Computed values

Task: estimate the DFT (r2SCAN) result for SnPb2SiO8 (No. 65).
Answer: shear modulus (Hill average) 71.55 GPa, Young's modulus (Hill average) 190.7 GPa, Poisson's ratio (Hill average) 0.333, longitudinal speed of sound in a polycrystal 5.962 km/s and transverse speed of sound in a polycrystal 2.984 km/s